First-principles data

Compound & Space group & Method & ρ [g/cc] & ΔE vs. competing phases [meV atom⁻¹] & Cohesive energy per atom [eV per atom] \\
\hline
Na2Zn3F8 & #12 & r²SCAN & 3.91 & 20 & 3.75 \\